Computed values

When gaseous Mo(allyl)(CO)2⁻ (singlet, anion of: (allyl)dicarbonylmolybdenum) is calculated with ωB97X-D3(BJ), the zero-point energy is 2.320 eV.
When gaseous SnCl3(acac)⁻ (doublet, anion of: (acetylacetonato)trichlorotin) is calculated with ωB97X-D3(BJ), the zero-point energy is 3.150 eV.